V_O near the a-ZrO2/a-SiO2 interface (layer: amorphous SiO2, distance from interface 2: 2.7 Å, bonded atoms: 2 Si) was studied in HISS (remark: one site in one model; shallow levels aren't counted), where its stable charge with the Fermi level at the VBM of amorphous ZrO2 equals 2 e and its stable charge with the Fermi level at the CBM of amorphous ZrO2 equals 0.00 e.